Computed values

crystal & case & functional & remark & surface stress σs parallel to the 5.06 Å side of the cell (+ tensile, − compressive) [N/m] & surface stress τ transverse to the 5.06 Å unit-cell edge (τ > 0 tensile) [N/m] & shear surface stress along the 5.06 Å cell edge (absolute value) [N/m] \\
\hline
substrate-free ZrO2 film with a thickness of 6 cation layers, cut parallel to the (001) plane of the polar Pca21 crystal & c-axis polarization, per 27 Å² cell: 1 extra F⁻ on the positive side, 1 F in place of O on the negative side & r²SCAN+rVV10 & not checked against measurements & 1.91 & -0.43 & 2.33 \\
substrate-free Hf0.5Zr0.5O2 film with a thickness of 8 cation layers, cut parallel to the (110) plane of the polar Pca21 crystal & polar axis: c, cation order: alternating Hf/Zr planes, cell: 1×2, adsorbates: none & r²SCAN+rVV10 & not checked against measurements & -2.60 & 0.72 & 0.00 \\